Si: the Si(001) surface with 3 F added, structure 951291; r2SCAN meta-GGA; energy relative to the starting structure: -1.39 eV